crystal, system, method, remark, valence band maximum below the vacuum level [eV]
ZnCl2, sheet, HSE06@PBE, -, 8.86
GeI4Sn, "2D form, +0.75% biaxial strain in its plane", HSE06+D3(BJ), -, 6.36
CuGaBr4, "sheet, +4% biaxial strain in its plane", DFT-PBE, -, 5.34
LuS2Se2Ta, "2D form, +1% biaxial strain in its plane", RPBE, doubtful, 5.72
O4PbSn3, "2D form, +0.8% uniaxial strain in its plane, at right angles to a shortest lattice vector", DFT-PBE, doubtful, 5.37
SnSiS2Se2, "sheet, +3% biaxial strain in its plane", DFT-PBEsol, doubtful, 6.26
KI (potassium iodide), "2D form, on the lattice of TlI", DFT (r2SCAN), -, 6.06
SnSb2Te4, sheet, DFT-PBE, -, 4.97
SnS2 (stannic sulfide), "2D form, +3% biaxial strain in its plane", HSE06@PBE, -, 7.56
GeS (germanium(II) sulfide), "2D form, +2.4% biaxial strain in its plane", DFT-PBE, -, 5.19
GeS4Sn, "2D form, -1% uniaxial strain in its plane, at right angles to a shortest lattice vector", HSEsol, -, 7.18
InSe (indium(II) selenide), 2D form, DFT (LDA), -, 6.11
TiSe2 (titanium(IV) selenide), "2D form, on the lattice of TiS2", HSEsol, -, 6.13
Hf6S10SeTe, "2D form, +2% biaxial strain in its plane", PW91, -, 6.09
GeSb2Te4 (GST-124), 2D form, vdW-DF, -, 5.13
GeInSbSe4, "2D form, on the lattice of GeBiSbSe4", rev-vdW-DF2, doubtful, 5.54